At the HSE06 hybrid DFT level, In on Hf's site next to La on Hf's site in monoclinic HfO2 [P21/c] (charge -1, spin 1/2, about C1 symmetry, nucleus: Hf with 7 O at 2.03 to 2.31 Å, 2.16 Å from the atom with the most spin) (remark: this charge is never the stable one; the isotropic part lacks core polarization) shows a principal ¹⁷⁷Hf hyperfine value (smallest in size) of 1.40 MHz, a principal ¹⁷⁷Hf hyperfine value (middle in size) of -3.93 MHz and a principal ¹⁷⁷Hf hyperfine value (largest in size) of -4.24 MHz.

At the HSE06 hybrid DFT level, Cu_Hf in zircon-type hafnium orthosilicate (charge 0, spin 3/2, about Cs symmetry, nucleus: Hf with 8 O at 2.08 to 2.27 Å, 3.85 Å from the atom with the most spin) (remark: hardly checked against measurements for such a metal; a lower, rearranged state exists; the ground state is unsure; the isotropic part lacks core polarization) shows a principal ¹⁷⁷Hf hyperfine value (smallest in size) of -5.45 MHz, a principal ¹⁷⁷Hf hyperfine value (middle in size) of -5.76 MHz and a principal ¹⁷⁷Hf hyperfine value (largest in size) of -6.10 MHz.

According to HSE06 hybrid DFT, a nearest-neighbor Ti_Hf–Sr_Hf pair in HZO (HfZrO4) [Pc] (polar orthorhombic phase, Hf and Zr in alternate (001) planes, charge -1, spin 1/2, about C1 symmetry, nucleus: Hf with 7 O at 2.03 to 2.27 Å, 2.08 Å from the atom with the most spin) (remark: this charge is never the stable one; the isotropic part lacks core polarization) has a principal ¹⁷⁷Hf hyperfine value (smallest in size) of -24.0 MHz, a principal ¹⁷⁷Hf hyperfine value (middle in size) of -25.5 MHz and a principal ¹⁷⁷Hf hyperfine value (largest in size) of -26.9 MHz.